Within DFT-PBE, the (100) surface of PtGe2 (Pnnm, orthorhombic) (11.5 Å film) is found to have a density of states within about 0.2 eV of the Fermi energy of 0.489 states/eV per atom.
Within DFT-PBE, the (110) surface of Pt2GeSi (P4mm, tetragonal) (4.9 Å film) is found to have a density of states within about 0.2 eV of the Fermi energy of 0.177 states/eV per atom.